1. a-InGaZnO₄ cooled at a rate of 3 × 10¹² K/s, O atom (neighbours Ga at 1.83 Å (which has 4 O), Zn at 1.92 Å (4 O), Zn at 1.93 Å (4 O)), pristine, quenched model 1: DFT (r2SCAN) (remark: not checked against measurements; a learned potential made the glass) O 1s binding energy shift in the initial-state approximation, relative to the O mean in the pristine film -0.27 eV